First-principles data

formula, system, theory, remark, result
clean (110) surface of tungsten, "reaction HfCp(NMe2)3 → Hf(C5H5)(NMe2)2* + NMe2* (HfCp(NMe2)3 = (cyclopentadienyl)tris(dimethylamido)hafnium) at a full inhibitor layer of methanethiol (bound by MeSH → CH3S* + ½ H2; 8.1 per nm²), less one molecule per cell,, surface cell area 1.48 nm², p = 10 Pa", transition-state theory on optB88-vdW//r2SCAN+rVV10, "not checked against measurements; from a constrained structure, not a true saddle; the reference layer relaxed to a lower form; with estimated vibrations", base-10 logarithm of the unimolecular rate constant from the adsorbed state in s⁻¹ at 250 °C -39.3
a-Si3N4 with 4.3 NH2/nm² and 4.3 NH/nm², "reaction [C6H5S]* + HfCp(NMe2)3 → NMe2* + [C6H5S]Hf(C5H5)(NMe2)2 (HfCp(NMe2)3 = (cyclopentadienyl)tris(dimethylamido)hafnium) at a full inhibitor layer of benzenethiol (bound by PhSH + NH2* → C6H5S* + NH3; 3.4 per nm²), less one molecule per cell,, surface cell area 1.16 nm², p = 10 Pa", transition-state theory on ωB97M-V//r2SCAN+rVV10, "not checked against measurements; from a constrained structure, not a true saddle; its edge-sharing tetrahedra may be unusually reactive; one patch of a glass that a learned potential made; the slab has a lower form; with estimated vibrations", base-10 logarithm of the unimolecular rate constant from the adsorbed state in s⁻¹ at 250 °C -29.2
OH-terminated amorphous SiO2 (4.1 OH nm⁻²), "reaction [C2H3O2]* + HfCp(NMe2)3 → NMe2* + [C2H3O2]Hf(C5H5)(NMe2)2 (HfCp(NMe2)3 = (cyclopentadienyl)tris(dimethylamido)hafnium) at a full inhibitor layer of acetic acid (bound by AcOH + OH* → C2H3O2* + H2O; 3.4 per nm²), less one molecule per cell,, surface cell area 1.45 nm², p = 10 Pa", transition-state theory on HSE06-D3(BJ)//r2SCAN+rVV10, not checked against measurements; an unconfirmed saddle; one patch of a glass that a learned potential made; the slab has a lower form; with estimated vibrations, base-10 logarithm of the unimolecular rate constant from the adsorbed state in s⁻¹ at 250 °C -2.1
amorphous Al2O3 with 7.2 OH per nm², "reaction O-H* + AlMe2(OiPr) → O-AlMe(OiPr)* + CH4 (AlMe2(OiPr) = isopropoxodimethylaluminium) at a full inhibitor layer of acetylacetone (enol) (bound by Hacac + OH* → C5H7O2* + H2O; 3.6 per nm²), less one molecule per cell,, 1.11 nm² cell, gas at 10 Pa", transition-state theory on rev-vdW-DF2//r2SCAN+rVV10, not checked against measurements; one patch of a glass that a learned potential made; the slab has a lower form; with estimated vibrations, base-10 logarithm of the unimolecular rate constant from the adsorbed state in s⁻¹ at 250 °C 5.5
"Ge(100)-(2×1), with one H on each dimer atom", "reaction Ge-H* + SiMe3(NMe2) → Ge-NMe2* + SiHMe3 (SiMe3(NMe2) = (dimethylamino)trimethylsilane), 1.28 nm² cell, gas at 10 Pa", transition-state theory on rev-vdW-DF2//r2SCAN+rVV10, this method missed its lab check on sticking probabilities; with estimated vibrations, base-10 logarithm of the unimolecular rate constant from the adsorbed state in s⁻¹ at 250 °C -4.3
clean (0001) surface of ruthenium, "reaction [C2H3N3]* + Ru(tmm)(CO)3 → [C2H3N3]Ru(tmm)(CO)2* + CO (Ru(tmm)(CO)3 = tricarbonyl(trimethylenemethane)ruthenium) at a full inhibitor layer of 1,2,4-triazole (bound by triazole → C2H3N3*; 3.8 per nm²), surface cell area 1.57 nm², p = 10 Pa", transition-state theory on optB88-vdW//r2SCAN+rVV10, "not checked against measurements; from a constrained structure, not a true saddle; with estimated vibrations", base-10 logarithm of the unimolecular rate constant from the adsorbed state in s⁻¹ at 250 °C -3.1
OH-terminated amorphous HfO2 (6.7 OH nm⁻²), "reaction O-H* + HfCp2Cl2 → O-Hf(C5H5)Cl2* + CpH (HfCp2Cl2 = dichlorobis(cyclopentadienyl)hafnium) at a full inhibitor layer of aniline (bound by aniline + OH* → C6H6N* + H2O; 4.2 per nm²), surface cell area 1.19 nm², p = 10 Pa", transition-state theory on rev-vdW-DF2//r2SCAN+rVV10, "not checked against measurements; from a constrained structure, not a true saddle; one patch of a glass that a learned potential made; with estimated vibrations", base-10 logarithm of the unimolecular rate constant from the adsorbed state in s⁻¹ at 250 °C -43.5
clean (111) surface of copper, "reaction Hf(OiPr)4 → Hf(OiPr)3* + OiPr* (Hf(OiPr)4 = tetraisopropoxohafnium) at a full inhibitor layer of butanethiol (bound by BuSH → C4H9S* + ½ H2; 6.1 per nm²), surface cell area 1.48 nm², p = 10 Pa", transition-state theory on optB88-vdW//r2SCAN+rVV10, "not checked against measurements; a structure isn't fully relaxed; a surface atom is drawn up, over an unknown barrier; from a constrained structure, not a true saddle; its electronic state is in doubt; with estimated vibrations", base-10 logarithm of the unimolecular rate constant from the adsorbed state in s⁻¹ at 250 °C -26.5
clean (110) surface of molybdenum, "reaction MoCl5 → MoCl4* + Cl* at a full inhibitor layer of butyl(dimethylamino)dimethylsilane (bound by SiMe2(nBu)(NMe2) → SiC8H20N* + ½ H2; 2.0 per nm²), less one molecule per cell,, surface cell area 1.54 nm², p = 10 Pa", transition-state theory on rev-vdW-DF2//r2SCAN+rVV10, "not checked against measurements; from a constrained structure, not a true saddle; its electronic state is in doubt; with estimated vibrations", base-10 logarithm of the unimolecular rate constant from the adsorbed state in s⁻¹ at 400 °C 12.3
amorphous TiO2 with 4.1 OH per nm², "reaction O-H* + Ru(EtCp)(dmpd) → O-Ru(dmpd)* + EtCpH (Ru(EtCp)(dmpd) = (2,4-dimethylpentadienyl)(ethylcyclopentadienyl)ruthenium), 1.46 nm² cell, gas at 10 Pa", transition-state theory on HSE06-D3(BJ)//r2SCAN+rVV10, r2SCAN+rVV10 missed its lab check on sticking probabilities; one patch of a glass that a learned potential made; with estimated vibrations, base-10 logarithm of the unimolecular rate constant from the adsorbed state in s⁻¹ at 250 °C -6.1